Calculations on orthorhombic Ca3 N1 Pd1 [Pnma] with DFT (r2SCAN) yield a formation energy per atom of -0.76 eV per atom. Calculations on hexagonal Al3 Os1 Ta2 [P63/mmc] with DFT (r2SCAN) yield a formation energy per atom of -0.47 eV per atom.